Calculated properties

ordered Hf0.5Zr0.5O2 (space group P-1), Sc on the Hf site (Sc_Hf), ordered alloy / r²SCAN with HSE06 band edges (remark: a further charge may be stable; this method missed its lab check) / highest stable charge 1 e / lowest stable charge -1 e
tetragonal ordered AlSb0.5As0.5 (space group P-4m2), Si in an interstitial position (Si_i), ordered alloy / DD-RSH-CAM (remark: a further charge may be stable; a lower state may be missing; this method missed its lab check) / highest stable charge 2 e / lowest stable charge 0.00 e
Ga3AlP4 (space group P-43m), vanadium (V, which isn't a vacancy) on Ga's site, an ordered alloy / DD-RSH-CAM (remark: this method missed its lab check) / highest stable charge 0.00 e / lowest stable charge -1 e
rhombohedral BaTiO3 (space group R3m), As on O's site / DD-RSH-CAM (remark: this method missed its lab check) / highest stable charge 7 e
MgZnSe2 (space group P-4m2), Hf on Zn's site, an ordered alloy / HSE / highest stable charge 2 e / lowest stable charge 0.00 e
cubic ordered ZnSe0.25S0.75 (space group P-43m), Mo on the Zn site (Mo_Zn), ordered alloy / r²SCAN with HSE06 band edges / highest stable charge 2 e / lowest stable charge -1 e
cubic ordered Mg0.125Zn0.875Se (space group F-43m), W on the Zn site (W_Zn), chemically ordered alloy, 4b site, 4 Se neighbors, mean bond length 2.47 Å / DD-RSH-CAM / highest stable charge 2 e / lowest stable charge -1 e
ceria (ceric oxide), P in an interstitial position (P_i) / DD-RSH-CAM (remark: a lower state may be missing; a further charge may be stable; this method missed its lab check) / highest stable charge 5 e / lowest stable charge -1 e
Mg3CdTe4 (space group P-43m), interstitial Pt, an ordered alloy / r²SCAN+rVV10 with HSE06 band edges (remark: a lower state may be missing; a charge may not be stable) / highest stable charge 2 e / lowest stable charge -2 e
zircon-type ZrSiO4, Cl in an interstitial position (Cl_i) / DD-RSH-CAM (remark: a lower state may be missing; a further charge may be stable; the carriers may be the host's own; a charge may not be stable; this method missed its lab check) / highest stable charge 5 e
wurtzite BeO (space group P63mc), interstitial Pt / HSE (remark: a further charge may be stable; a lower state may be missing; this method missed its lab check) / highest stable charge 4 e / lowest stable charge -4 e
cubic ordered In0.25Al0.75P (space group P-43m), Nb on the In site (Nb_In), ordered alloy / HSE / highest stable charge 2 e
cubic ordered AlSb0.75As0.25 (space group P-43m), Pt on the Al site (Pt_Al), ordered alloy / HSE / highest stable charge 1 e
monoclinic BiSbTe3 (space group P2/m), Pt on the Sb site (Pt_Sb), ordered alloy / HSE (remark: this method missed its lab check) / highest stable charge 1 e / lowest stable charge -1 e
triclinic ordered GeSe0.25S0.75 (space group P-1), Ru on the Ge site (Ru_Ge), atomically ordered alloy, substitution at the 2i Wyckoff site, 3 neighbouring S atoms, average site–S distance 2.44 Å / HSE / highest stable charge 0.00 e / lowest stable charge -2 e
ZnInGaO4 (space group R3m), Sr on Ga's site / HSE (remark: the carriers may be the host's own; a charge may not be stable; not checked against measurements) / highest stable charge 1 e
ferroelectric lithium metatantalate, Er on the Ta site (Er_Ta) / DD-RSH-CAM (remark: a further charge may be stable) / highest stable charge 4 e / lowest stable charge -2 e
2H-molybdenum(IV) telluride, Rh on the Mo site (Rh_Mo) / HSE (remark: a charge may not be stable; a further charge may be stable) / highest stable charge 1 e
cristobalite-like germanium(IV) selenide (space group I-42d), Sn on the Se site (Sn_Se) / DD-RSH-CAM (remark: a charge may not be stable; a further charge may be stable) / highest stable charge 4 e
adatom of Ni on the S face of free-standing Janus 2H-MoSSe monolayer / HSE / highest stable charge 1 e / lowest stable charge 0.00 e
orthorhombic tritantalum pentanitride (space group Cmcm), Ag on the Ta site (Ag_Ta), 8f Wyckoff site, 6 N neighbours, mean distance 2.09 Å / HSE (remark: a charge may not be stable; a further charge may be stable) / highest stable charge 4 e
Dy2O3 (space group Ia-3), As on O's site / HSE (remark: a charge may not be stable; the carriers may be the host's own; a further charge may be stable; not checked against measurements) / highest stable charge 7 e
zinc-blende ZnS, Ni in an interstitial position (Ni_i) / DD-RSH-CAM (remark: a lower state may be missing; a further charge may be stable; this method missed its lab check) / highest stable charge 2 e / lowest stable charge 0.00 e
cubic ordered Mg0.25Zn0.75Se (space group P-43m), Pt on the Mg site (Pt_Mg), ordered alloy / DD-RSH-CAM (remark: a charge may not be stable) / highest stable charge 2 e / lowest stable charge -2 e